| Crystal | Space group | Functional | Number of 5d electrons per gadolinium atom in filled states | Band center ε_5d − E_F of occupied Gd states [eV] | Number of 4f electrons per gadolinium atom in filled states | Band center ε_4f − E_F of occupied Gd states [eV] | Number of 3d electrons per cobalt atom in filled states | Band center ε_3d − E_F of occupied Co states [eV] |
|---|---|---|---|---|---|---|---|---|
| Co2GdB2 | I4/mmm | DFT (r2SCAN) | 2.1 | -3.18 | 7.1 | -4.90 | 7.8 | -2.39 |